Simulation summary

Ba2HfZrO6 [Fm-3m], at 10 GPa
functional: HSE06 hybrid DFT
volume: 14 Å³ per atom

barium indium bismuth antimonide (Ba2In6BiSb) [Amm2]
functional: DFT (PBEsol)
density of states within about 0.2 eV of the Fermi level: 0.421 states/eV per atom

intermetallic Lu2Mn3NiGa4 [C222]
functional: HSE06 hybrid DFT
remark: not the ground state; doubtful
volume: 18 Å³ per atom

LaHS2 [P21/m], ε_[100] = -3%, uniaxial
functional: HSE06 hybrid DFT
longest distance from H to its first shell of neighbours: 1.341 Å
mean transverse strain: 1.154 %

NaH4WNS4 [I-4]
functional: r2SCAN+rVV10
volume: 18 Å³ per atom

In3GaSe2S2 [R3m]
functional: PBEsol+D3
remark: without LO-TO splitting
highest zone-center phonon frequency: 295 cm⁻¹

indium gallium phosphide (In4GaP5) [I-4], ε_[100] = -3%, uniaxial
functional: DFT-LDA
volume: 24 Å³ per atom

wurtzite InN [P63mc], ε_[11-20] = -2.4%, uniaxial
functional: r2SCAN meta-GGA
mean transverse strain: 0.758 %

Mo2W5 [R-3m]
functional: PET-OMAD-S (machine-learned potential)
elastic constant C44: 112.8 GPa
Poisson's ratio (Hill average): 0.327
longitudinal speed of sound in a polycrystal: 5.075 km/s
transverse speed of sound in a polycrystal: 2.574 km/s
elastic Debye temperature: 343.7 K

BaAg2SiSe4 [I222]
functional: HSE06 hybrid DFT
density: 5.441 g/cm³
mean distance to the nearest neighbour: 2.505 Å
lattice constant a: 7.009 Å
lattice constant b: 7.276 Å
lattice constant c: 8.343 Å
mean distance from Ag to its 2 nearest neighbours: 2.612 Å
measured: BaAg2SiSe4 (tetragonal, I-42m): density = 5.631 g/cm³ (calculated from X-ray cell)

lithium zirconium iridium germanide (LiZrIrGe) [F-43m]
functional: DFT-LDA
formation energy: -0.8 eV per atom

TiSi3C4 [P3m1]
functional: r2SCAN meta-GGA
lowest optical phonon at the zone centre (negative if imaginary): 117.7 cm⁻¹
mean lattice thermal conductivity at 300 K: 142.1 W/(m K)
lattice thermal conductivity across the c axis at 300 K: 184.4 W/(m K)
lattice thermal conductivity along the c axis at 300 K: 57.63 W/(m K)
mean lattice thermal conductivity at 300 K with a single isotope of each element: 161.6 W/(m K)

mercury zinc telluride (HgZn4Te5) [R3m], ε_[1-100] = +1.5%, uniaxial
functional: r2SCAN+D4
energy relative to the unstrained cell: 1.219 meV/atom
uniaxial stress, positive in tension: 0.889 GPa

NaLuPoTe [R-3m]
functional: DFT (PBEsol)
calculated band gap: 0.9 eV

intermetallic LaGaAl3 [I4mm]
functional: PBEsol+D3(BJ)
volume: 20 Å³ per atom

intermetallic Zn5Cu4 [I4/mmm], in the unit cell of Au5Cu4
functional: SG4
density of states within about 0.2 eV of the Fermi level: 0.253 states/eV per atom

potassium lithium sulfide (KLiS) [P4/nmm]
functional: DFT (PBEsol)
bulk modulus: 31 GPa

intermetallic Ta2W [I4/mmm]
functional: HSE06 hybrid DFT
calculated band gap: 0.0 eV

Al3PSb2 [P3m1]
functional: DFT-LDA
volume: 25 Å³ per atom

intermetallic PtCd3 [Pmmm], in the unit cell of PtAu3
functional: HSE06 hybrid DFT
density of states within about 0.2 eV of the Fermi level: 0.240 states/eV per atom
mean Fermi velocity: 12.45 10⁵ m/s

sodium yttrium silver selenide (NaY2AgSe4) [P2/m]
functional: r2SCAN meta-GGA
volume: 25 Å³ per atom

zinc aluminum selenide (ZnAl2Se4) [I-42m], ε_biax = +2% in the (110) plane
functional: DFT (PBEsol)
lowest optical phonon at the zone centre (negative if imaginary): 85.02 cm⁻¹

baddeleyite-type HfO2, ε_biax = -2% in the (010) plane
functional: HSE06+BSE
refractive index at 589 nm with excitons: 2.235
measured: HfO2 (monoclinic, P21/c): refractive index = 1.88 (film, at 630 nm, sputtered 120 min, 410 nm thick, spectrophotometry)

Al3As2Sb [P3m1]
functional: HSE06 hybrid DFT
mean electron effective mass: 0.32 electron masses